First-principles data

crystal; symmetry; system; theory; remark; result
Co2ZrSi2; I4/mmm; +2% biaxial strain in the (001) plane; SevenNet-l3i5 (machine-learned potential); -; "E_strained − E_unstrained 7.877 meV per atom; average in-plane stress (tensile positive) 4.584 GPa"
CsCl-type LuAu; -; +2% isotropic strain within the (001) plane; LAK; doubtful; E_strained − E_unstrained 4.502 meV per atom
antiperovskite Ca3SnO; Pm-3m; +1.5% uniaxial strain along [001]; LDA; -; "E_strained − E_unstrained 1.651 meV per atom; uniaxial normal stress (compression negative) 1.633 GPa"
Sn₂Si₃Ge₅; Imm2, orthorhombic; uniaxial [010] strain of +3%; r²SCAN; -; "E_strained − E_unstrained 8.019 meV per atom; uniaxial normal stress (compression negative) 3.619 GPa"